DFT results

Crystal; Case; Functional; Remark; Result
a shorted capacitor of wurtzite Zn0.67Mg0.33O (0001) between Al-ended IrAl(001) electrodes; 8 cation planes thick, ordered alloy with zigzag chains of the rarer cation, CsCl-type IrAl strained to fit the film, single domain; PBEsol on r²SCAN+rVV10 geometries; "the same calculation in HSE06 missed its lab check; the electrode is strained by up to 6.2%; an interface reacted; a band edge is near the Fermi level in r2SCAN+rVV10, so carriers may spill into the film"; "electron injection barrier at the electrode from which the polarization points away -0.97 eV; n-type Schottky barrier with polarisation pointing towards the interface -0.39 eV; hole Schottky barrier height with polarization pointing away from the interface 2.57 eV; Schottky barrier for holes ΦBp (P toward the contact) 1.99 eV"
overall reaction TiF4(g) + Si2Cl6(g) + 5H2(g) = TiSi2(s) + 6HCl(g) + 4HF(g); -; ωB97M-V with measured sublimation enthalpies and rev-vdW-DF2's formation energy of the solid; this method missed its lab check; reaction enthalpy at 298 K 7.55 eV
H diffusion along the coincidence-site-lattice interface between Ir(111) and Al-terminated α-Al2O3(0001); matched at 3:1 surface cells, rotated by 30°, Al2O3 strained by -1.1% and -1.1%; RPBE; "the same calculation in r2SCAN missed its lab check; an idealized interface; the cell's two interfaces act on each other across the thin layer"; "Em of interstitial H along [-101] 0.32 eV; Em of interstitial H along [1-21] 0.32 eV"
Ge dangling bond backed by Si_2Ge, with added F, in the interface region of SiO2 on a strain-relaxed Si0.5Ge0.5(001) substrate; 0.9 Å into the Si0.5Ge0.5 from interface 1; HSE06 hybrid DFT; "one site in one model; the passivant doesn't stay bonded at the defect; the defect moves or rebonds away from this site; this method missed its lab check"; isotropic part of the 73Ge hyperfine tensor at the atom with the largest spin, charge state -1 -180.0 MHz